At the r²SCAN level, zircon-type TbAsO₄ shows a ρ_calc of 6.23 g/cm3 and an energy above the convex hull of competing phases of -236 meV/atom.
At the r²SCAN level, Pr3As2S [Immm] shows a ρ_calc of 6.18 g/cm3, an energy above the convex hull of competing phases of -6 meV/atom and a DOS(EF) of 0.26 per eV per atom.